Simulation summary

r2SCAN ΔSCF on r2SCAN+rVV10 geometries gives an S atom (in C4H9S; bonded to C, and to 3 Co of the surface) of reacted BuSH (split into C4H9S (on Co) and H (on Co)) on clean (0001) surface of cobalt (coverage 1.19 per nm²) (remark: its lab check passed, but had no case like this; other products may be lower) a core-level S 2p3/2 binding energy (from the Fermi level, calibrated to one measured line) of 162.04 eV.
vdW-DF2 predicts that AlMe3 adsorbed on bare NiSi(010), in the setting Pnma, whose b is the shortest axis (coverage 0.89 per nm², intact) (remark: the slab relaxes otherwise than in r2SCAN+rVV10; the thin slab distorts; the surface is metastable, as it has a lower form; at best metastable, as a reacted form is lower in r2SCAN+rVV10) has a shortest bond from adsorbate Al to surface Ni of 2.49 Å.
B2GP-PLYP-D3(BJ)//ωB97X-D3(BJ) predicts that the gas-phase dissociation SnF4(NCMe) → SnF4 + MeCN (NCMe: acetonitrile) (remark: not checked against measurements) has a bond dissociation energy at 0 K of 0.79 eV.
r2SCAN+rVV10 with HSE06 band edges predicts that Ag on In's site in zinc-blende InP in F-43m (remark: a further charge may be stable) has a highest stable charge of 0.00 e and a lowest stable charge of -2 e.